Simulation summary

Q: What does r2SCAN on HSE06 geometries give for an interstitial O atom complexed with a P-on-Si substitution in β-Si3N4 (charge 0, spin 1/2, about Cs symmetry, nucleus: N with 3 Si at 1.74 to 1.75 Å, 2.8 Å from the atom with the most spin, mean of 2 alike) (remark: in a test radical the isotropic part was over 25% off the all-electron value)?
A: The isotropic ¹⁴N hyperfine coupling a is 7.48 MHz and the axial ¹⁴N hyperfine coupling b (A∥ = a + 2b) is 4.19 MHz.